DFT results

R-3m Bi2Se3(0001) on I4/mcm KN3(100) by r2SCAN+rVV10 => W<sub>sep</sub> 0.223 J/m², minimum interfacial distance 3.19 Å, interface dipole (ID) -0.0209 eV
Pnnm FeSe2(010) on P42/mnm ZnSb2O6(101) by r2SCAN+rVV10 => W<sub>sep</sub> 1.07 J/m², minimum interfacial distance 2.05 Å, interface dipole (ID) -0.797 eV
Li<sub>3</sub>Sb(110) [Fm-3m] grown on CdTe(110) [F-43m] by r2SCAN+rVV10 => W<sub>sep</sub> 1.04 J/m², minimum interfacial distance 2.78 Å, interface dipole (ID) -0.0859 eV
Hf(10-11) [P6<sub>3</sub>/mmc] grown on Ca<sub>3</sub>WO<sub>6</sub>(10-1) [P2<sub>1</sub>/c] by r2SCAN+rVV10 (remark: this method failed a lab check: work of separation) => W<sub>sep</sub> 2.74 J/m²